Task: estimate the PBEsol on HSE06 geometries result for substitutional Si on the Hf site next to substitutional Ti on the Hf site in HfO2 (space group Pca21, No. 29) (charge -3, spin 3/2, about C1 symmetry, nucleus: Ti with 7 O at 2.19 to 2.40 Å, part of the defect and with the most spin) (remark: transition-metal guests' couplings missed their lab check; a state with opposed spins is lower; the ground state is unsure; the electron may be partly the host's own; the orbital term is left out, and may be large).
Answer: axial component of the ⁴⁷Ti hyperfine tensor, (A∥ − a_iso)/2 -1.58 MHz

Task: estimate the HSE06 result for substitutional Ti on the Hf site next to a missing O atom in hafnon (HfSiO4) (charge -1, spin 1/2, about Cs symmetry, nucleus: Ti with 7 O at 2.11 to 2.27 Å, part of the defect and with the most spin) (remark: transition-metal guests' couplings missed their lab check; the orbital term is left out, and may be large).
Answer: axial component of the ⁴⁷Ti hyperfine tensor, (A∥ − a_iso)/2 18.6 MHz

Task: estimate the DD-PBE0 on HSE06 geometries result for Ti in an interstitial position in Ge (at the measured lattice, charge +1, spin 3/2, about Td symmetry, nucleus: Ti with 10 Ge at 2.57 to 2.88 Å, part of the defect and with the most spin) (remark: transition-metal guests' couplings missed their lab check; the orbital term is left out, and may be large).
Answer: axial component of the ⁴⁷Ti hyperfine tensor, (A∥ − a_iso)/2 0.00 MHz

Q: What does HSE06 give for N on O's site next to Ti on Zr's site in monoclinic ZrO2 (space group P21/c) (charge 0, spin 1/2, on the O site with 3 Zr at a mean 2.09 Å, about C1 symmetry, nucleus: Ti with 6 O at 1.86 to 2.35 Å and 1 N at 1.96 Å, part of the defect, 1.96 Å from the atom with the most spin) (remark: transition-metal guests' couplings missed their lab check; this charge is never the stable one; the orbital term is left out, and may be large)?
A: The axial component of the ⁴⁷Ti hyperfine tensor, (A∥ − a_iso)/2 is -0.39 MHz.